{"compound": "amorphous Al2O3 sandwiched between Mo(110) electrodes with 6.2 additional O atoms/nm²", "system": "Al atom (bonded to 5 O at 1.81 to 1.94 Å; bonded to the added O; 2.6 Å into the amorphous Al2O3 from the electrode's outer plane) at interstitial O (1.1 Å outside the electrode's outer plane) in a stack", "method": "r2SCAN ΔSCF", "remark": "atoms' shifts narrowly missed their lab check; one small model of the interface; the stack has a lower, rebuilt form; the oxide's binding energies are probably too high", "Al 2p BE (vs. EF, calibrated to one measured line) [eV]": 75.15}